## ZnY3N (space group Pm-3m)
DFT-HSE06 results
formation energy: -0.9 eV per atom

## monoclinic Cd2Cs2Po2S (space group C2/m), under uniaxial strain of +3% in the [001] direction
mBEEF results
computed band gap: 1.3 eV

## NaCl-type gallium(II) telluride
WC results
density of states within about 0.2 eV of the Fermi level: 0.407 states/eV per atom
mean Fermi velocity: 11.27 10⁵ m/s

## LiMgBN2 (space group I-4m2)
AFQMC results
cohesive energy: 4.846 eV/atom

## monoclinic ordered In0.5Al0.25Ga0.25As0.5Sb0.5 (space group Pm)
DFT-PBEsol results
volume: 28 Å³ per atom

## β-tungstic oxide (space group Pbcn)
DFT-r2SCAN results
lowest optical phonon at the zone centre (negative if imaginary): -31.19 cm⁻¹

## orthorhombic titanium triselenide (space group Cmcm), same cell size and shape as TiS3
rev-vdW-DF2 results
computed band gap: 0.0 eV

## orthorhombic ordered Cs1.5Na1.5H2F (space group Amm2)
DFT-r2SCAN results
hole mass (harmonic mean over directions): 1.370 m_e
highest zone-centre vibration of the computed cell: 822.3 cm⁻¹

## tetragonal ordered Na0.5K1.5S (space group P-4m2)
MACE-MPA-0 (machine-learned potential) results
formation energy: -1.0 eV per atom

## Cd2SnSiN4 (space group I-4)
DFT-PBEsol results
computed band gap: 0.5 eV

## Sc2SbS (space group R3m)
PET-MAD-S 1.6 (machine-learned potential) results
bulk modulus: 72 GPa

## monoclinic ClCsLiO2 (space group Cm)
DFT-r2SCAN results
formation energy: -1.3 eV per atom

## HfZr2N (space group Immm)
DFT-r2SCAN results
volume: 18 Å³ per atom

## TaWTi2C4 (space group P3m1)
AM05 results
computed band gap: 0.0 eV

## trigonal dicesium plutonium hexachloride (space group P-3m1)
DFT-PBEsol results
formation energy: -2.0 eV per atom
measured: formation enthalpy -466.9 kcal/mol (298 K, solution calorimetry)

## monoclinic ordered Cd0.5Hg0.5Se0.25S0.25Te0.5 (space group Pm)
CAM-B3LYP results
remark: doubtful: it includes the strain energy of another functional's geometry
energy of mixing from CdHgSeTe and CdHgSTe in the Pm structure: 4.845 meV/atom

## Pb3Sn3S4Se2 (space group P3m1), -1% uniaxial strain along [0001]
DFT (LDA) results
remark: doubtful: the k-points may have missed a band edge, or a crossing of bands
computed band gap: 0.4 eV

## monoclinic intermetallic PtAl7 (space group C2/m)
PET-OMat-S (machine-learned potential) results
lowest optical phonon at the zone centre (negative if imaginary): 62.04 cm⁻¹

## Hf2ZnN (space group R-3m), -1.2% biaxial strain in the (0001) plane
DFT-HSE06 results
computed band gap: 0.0 eV

## tetragonal Ca4GeS5 (space group I4)
PET-MAD-S 1.6 (machine-learned potential) results
remark: without LO-TO splitting
highest zone-center phonon frequency: 254 cm⁻¹

## InSe (space group Pnnm)
DFT-r2SCAN results
lattice constant a: 4.867 Å
lattice constant b: 11.02 Å
lattice constant c: 4.137 Å
density: 5.803 g/cm³
mean distance to the nearest neighbour: 2.647 Å
measured: InSe (rhombohedral, R3m): density 5.59 g/cm³

## rhombohedral BrFIIn (space group R3m)
rVV10 results
mean electron effective mass: 0.10 electron masses

## hexagonal AsMo3P2 (space group P-6m2), same cell size and shape as Ta3AsP2
DFT-r2SCAN results
density of states within about 0.2 eV of the Fermi level: 0.469 states/eV per atom
Drude plasma energy (mean over directions): 4.906 eV
Drude plasma energy (in the basal plane): 4.604 eV
Drude plasma energy (along c): 5.460 eV
resistivity times mean free path, ρλ (mean over directions): 12.29 10⁻¹⁶ Ω m²
resistivity times mean free path, ρλ (in the basal plane): 13.67 10⁻¹⁶ Ω m²

## rhombohedral PS3Sn (space group R-3)
rVV10 results
lowest optical phonon at the zone centre (negative if imaginary): 41.39 cm⁻¹

## orthorhombic Na3S2Se2V (space group Cmm2)
DFT-r2SCAN results
formation energy: -1.1 eV per atom

## hexagonal niobium(IV) carbide (space group P-6m2)
PBEsol+DMFT results
largest lasting moment of a d shell in the paramagnet: 0.108 μB
largest instantaneous moment of a d shell: 1.659 μB
mass enhancement of the quasiparticles: 1.081

## GaGeO3 (space group P-31m), -3.6% uniaxial strain along [11-20], other dimensions held
DFT-PBEsol results
remark: without LO-TO splitting
highest zone-center phonon frequency: 800 cm⁻¹

## monoclinic iron germanide Fe9Ge (space group C2/m), pressurized to 20 GPa
HISS results
density of states within about 0.2 eV of the Fermi level: 0.296 states/eV per atom
spin polarisation near the Fermi level: -34.53 %
largest spin moment on one atom: 2.899 μB

## trigonal molybdenum tin platinum sulfide Mo2Sn2PtS10 (space group P-3m1)
TM results
remark: doubtful: it includes the strain energy of another functional's geometry
formation energy: -0.5 eV per atom

## α-germanium monotelluride (space group R3m), under +1.5% shear between [0001] and [1-100]
PET-OMAD-S (machine-learned potential) results
energy relative to the unstrained cell: 0.834 meV/atom
shear stress: 0.639 GPa

## rhombohedral sodium rubidium thallium fluoride NaRb2TlF6 (space group R-3), -1.5% (0001) biaxial strain
PET-OMAD-S (machine-learned potential) results
energy relative to the unstrained cell: 1.381 meV/atom
mean in-plane stress, positive in tension: -0.852 GPa

## Cd5AuAg2 (space group Immm)
DFT-r2SCAN results
density: 10.53 g/cm³
lattice constant a: 6.245 Å
lattice constant b: 6.247 Å
lattice constant c: 7.882 Å
mean distance from Cd to its 12 nearest neighbours: 3.014 Å